We ran HSE06 on r2SCAN geometries on a Zn atom (bonded to 4 O; 3.26 Å from the defect) at an O vacancy (charge 0; the missing O was bonded to 2 In and 1 Ga; nearest metals Ga at 1.8 Å, In at 1.8 Å, In at 2.7 Å, Ga at 2.9 Å and Zn at 3.3 Å) in amorphous InGaZnO4 of low density (5.53 g/cm³) (remark: such values missed their lab check; a learned potential made the glass) and found that its QCC C_Q for Zn-67 is 22.0 MHz.